DFT results

r²SCAN+rVV10 gives C2H20CdN6O12S2 (P-1, triclinic) a magnitude of the S quadrupole coupling constant of 1.31 MHz and a position of the highest-frequency peak in the sulfur NQR spectrum of 0.747 MHz.

r2SCAN meta-GGA gives CaCoB14 (Imma, orthorhombic) a magnitude of the Co quadrupole coupling constant of 71.0 MHz and a position of the highest-frequency peak in the cobalt NQR spectrum of 13.9 MHz.

r²SCAN+rVV10 gives CsBa2US5 (Immm, orthorhombic) a magnitude of the Ba quadrupole coupling constant of 33.3 MHz and a position of the highest-frequency peak in the barium NQR spectrum of 17.5 MHz.

r²SCAN+U gives Sc2AlMoO6 (R3, rhombohedral) a magnitude of the Mo quadrupole coupling constant of 0.305 MHz and a position of the highest-frequency peak in the molybdenum NQR spectrum of 0.092 MHz.